| Compound | Symmetry | Theory | Result | expt. |
|---|---|---|---|---|
| NaSi3BO8 | P-1 | optB86b-vdW | isotropic shear modulus 47.4 GPa; isotropic Young's modulus 117 GPa; isotropic Poisson's ratio 0.235; elastic constant C11 214 GPa; elastic constant C12 13.1 GPa; elastic constant C13 49.2 GPa | - |
| A-type Pr2O3 | P-3m1 | PBE0 | lattice constant a 3.885 Å; lattice constant c 6.085 Å | a = 3.85, c = 6 Å (A-type (hexagonal La2O3 type)) |